Computed values

tetragonal Al2AsP in P-4m2, no. 115; r2SCAN; energy of mixing from AlP and AlAs in the F-43m structure 7.077 meV/atom